Calculated properties

Calculations on the reaction Ru(tmm)(CO)3 → Ru(tmm)(CO)2* + CO (Ru(tmm)(CO)3 = tricarbonyl(trimethylenemethane)ruthenium) at a full inhibitor layer of tris(dimethylamino)(methyl)silane (bound by SiMe(NMe2)3 + H* → SiC5H15N2* + C2H7N; 1.4 per nm²), less one molecule per cell, on a-SiO2 (4.1 OH/nm²) (1.45 nm² cell, gas at 10 Pa) with transition-state theory on HSE06-D3(BJ)//r²SCAN+rVV10 (remark: not checked against measurements; an unconfirmed saddle; one patch of a glass that a learned potential made; the slab has a lower form; with estimated vibrations) yield a decadic logarithm of the rate coefficient in s⁻¹ for reaction out of the adsorbed state at 250 °C of -5.9.